Formula & Symmetry & System & Method & Result \\
\hline
trigonal In$_3$AlN$_2$As$_2$ & P3m1 & - & LAK & D(E) averaged from about 0.4 eV below to about 0.4 eV above E$_F$ 0.169 states/eV per atom \\
Hf2CN & P4/mmm & - & r²SCAN & D(E) averaged from about 0.4 eV below to about 0.4 eV above E$_F$ 0.210 states/eV per atom; modulus of rigidity (Hill average) 202.2 GPa; VRH Young's modulus 483.8 GPa; VRH Poisson's ratio 0.196; polycrystalline longitudinal sound velocity 6.363 km s⁻¹; shear sound speed (polycrystalline) 3.911 km s⁻¹ \\
MoPt2Si3 & Pmc21 & neutral Pt vacancy (5-fold site), 24-atom cell & r²SCAN+rVV10 & D(E) averaged from about 0.4 eV below to about 0.4 eV above E$_F$ 0.194 states/eV per atom \\
Hf9Ta3In10 & C2/m & - & r²SCAN & D(E) averaged from about 0.4 eV below to about 0.4 eV above E$_F$ 0.781 states/eV per atom \\